Computed values

PtIr₂Ti₃ (space group P4/mmm), -1.2% (001) biaxial strain / LDA / density of states N(E) averaged over approximately EF ± 0.2 eV: 0.986 states/eV per atom / ΔE vs. the undeformed cell: 4.630 meV atom⁻¹ / mean in-plane stress σ∥ (positive = tensile): -4.444 GPa
CuO (space group F-43m) / PBEsol / density of states N(E) averaged over approximately EF ± 0.2 eV: 1.165 states/eV per atom / average vF: 2.841 10⁵ m/s
AgW₅ (space group Cmmm), +2% (001) biaxial strain / HISS / density of states N(E) averaged over approximately EF ± 0.2 eV: 0.563 states/eV per atom / ΔE vs. the undeformed cell: 19.99 meV atom⁻¹ / mean in-plane stress σ∥ (positive = tensile): 9.343 GPa
NaCl-type LaO, -1.5% (001) biaxial strain / rVV10 / density of states N(E) averaged over approximately EF ± 0.2 eV: 0.532 states/eV per atom / average vF: 6.666 10⁵ m/s / ΔE vs. the undeformed cell: 7.472 meV atom⁻¹ / mean in-plane stress σ∥ (positive = tensile): -4.537 GPa
TaHfNbC₃ (space group Imm2) / HSEsol / density of states N(E) averaged over approximately EF ± 0.2 eV: 0.237 states/eV per atom
Bi₂Mn₂Eu (space group P3̄m1) / SOGGA (remark: not the ground state) / density of states N(E) averaged over approximately EF ± 0.2 eV: 1.621 states/eV per atom / spin polarization P close to the Fermi level: -18.78 % / largest local magnetic moment (spin contribution): 6.581 Bohr magnetons
NaO₃ (space group P2₁), external pressure of 5 GPa / optB88-vdW (remark: doubtful: the cell's symmetry or starting geometry may have kept it from a lower structure) / density of states N(E) averaged over approximately EF ± 0.2 eV: 0.970 states/eV per atom
Zr₂NTe (space group P6₃/mmc) / PBEsol / density of states N(E) averaged over approximately EF ± 0.2 eV: 0.394 states/eV per atom / polycrystalline shear modulus in the Voigt-Reuss-Hill approximation: 86.70 GPa / modulus of elasticity (Hill average): 218.4 GPa / c11: 246.9 GPa / c12: 83.22 GPa / c13: 109.2 GPa
RuTi₅ (space group Cmmm), uniaxial [100] strain of +1% / TM / density of states N(E) averaged over approximately EF ± 0.2 eV: 1.208 states/eV per atom
Zr2MoAu (space group Fm-3m), +1% biaxial strain in the (001) plane / r²SCAN / density of states N(E) averaged over approximately EF ± 0.2 eV: 0.776 states/eV per atom / average vF: 4.150 10⁵ m/s / ΔE vs. the undeformed cell: 2.072 meV atom⁻¹ / mean in-plane stress σ∥ (positive = tensile): 1.808 GPa
PtTe (space group R-3m) / LDA (VWN) / density of states N(E) averaged over approximately EF ± 0.2 eV: 0.469 states/eV per atom / average vF: 7.905 10⁵ m/s
A15 GaV₃, applied [110]–[001] shear of +5.4% / HSE06 (remark: doubtful: the cells may differ in a second way, such as a distortion that only some of them made, so their differences needn't come from the stated change) / density of states N(E) averaged over approximately EF ± 0.2 eV: 1.001 states/eV per atom / ΔE vs. the undeformed cell: -5.290 meV atom⁻¹ / τ: -1.443 GPa